First-principles data

## TaMn₂ Laves phase, (101̄3) slab, slab: large
RPBE results
DFT-RPBE CH₃ adsorption energy: 0.05 eV

## Sr₂Cu₃O₅ (space group Cmmm), (100) slab, slab: large
RPBE results
DFT-RPBE CH₃ adsorption energy: 0.13 eV

## Ho₂MgSi₂ (space group P4/mbm), (001) slab, slab: large
RPBE results
DFT-RPBE CH₃ adsorption energy: -0.11 eV

## YCuAs₂ (space group P4/nmm), (001) slab
RPBE results
DFT-RPBE CH₃ adsorption energy: 0.85 eV

## CeNi₂GeN (space group Cmcm)
RPBE results
DFT-RPBE CH₃ adsorption energy: 0.96 eV